{"formula": "POF", "sg": "P2₁, no. 4", "xc": "r²SCAN+rVV10 and r²SCAN", "remark": "signs depend on the cell's orientation", "piezoelectric strain constant d14 [pC/N]": 4.9, "piezoelectric strain constant d16 [pC/N]": -4.4, "piezoelectric strain constant d21 [pC/N]": 4.8, "piezoelectric strain constant d22 [pC/N]": 2.3, "piezoelectric strain constant d23 [pC/N]": -7.6, "piezoelectric strain constant d25 [pC/N]": 16.2}
{"formula": "ordered Ba₀.₅Ca₀.₅MgGe", "sg": "P3̄m1, no. 164", "case": "calculated at 300 K", "xc": "r2SCAN", "50% thermal conductivity accumulation frequency at 100 nm grain size [cm^-1]": 53, "90% thermal conductivity accumulation frequency at 100 nm grain size [cm^-1]": 159}